Simulation summary

A surface In atom (bonded to 5 O, and to Cl of the adsorbate; 0.8 Å below the adsorbate-free surface's top heavy atom; one of 2 alike) beside reacted SiCl4 (split into Cl3Si (on O) and Cl (on In)) on In2O3(111) (bixbyite, clean surface) (θ = 0.56 nm⁻²) was studied in PBEsol ΔSCF on r2SCAN+rVV10 geometries (remark: its lab check passed, but had no case like this; its calibration, in a metal, may not carry over; other products may be lower), where its In 3d5/2 BE (vs. E_vac of the adsorbate-free surface, one-point calibration to experiment) equals 449.28 eV.